According to hybrid DFT (HSE06), interstitial O near the interface of SiO2 on 4H-SiC(1-100) (0.0 Å into the 4H-SiC from interface 2, bonded to 2 Si at charge +1, bonded to 2 Si at charge -2) (remark: one site in one model; one charge is only metastable; the defect moves or rebonds away from this site; this method missed its lab check) has an optical transition level for charge +1 → 0 above E_V of 4H-SiC of 0.46 eV, a reorganization energy in the final charge state, q = +1 → 0 of 0.55 eV and a configuration coordinate displacement ΔQ for the +1/0 transition of 1.1 amu^½ Å.